Simulation summary

BeAg2GeSe4(211) surface (I-42m, tetragonal)
functional: r2SCAN+rVV10
surface energy: 0.50 J/m2

cubic dicalcium germanide(111) surface
functional: r2SCAN+rVV10
surface energy: 0.62 J/m2

Ti2Si(211) surface (I4/mcm, tetragonal)
functional: r2SCAN
surface energy: 2.30 J/m2

ZnAu2Hf(111) surface (Fm-3m, cubic)
functional: r2SCAN
surface energy: 1.27 J/m2